Compound  System  Theory  Density [g/cm³]  Effective frequency of polar phonons polarised perpendicular to c [cm-1]  Effective frequency of polar phonons polarised along c [cm-1]
wz-GaN with a cation-site Yb concentration of 25%  relaxed lattice parameters and positions (zero stress), one Ga36Yb12N48 SQS, no configurational averaging  r2SCAN+rVV10  7.264  515  451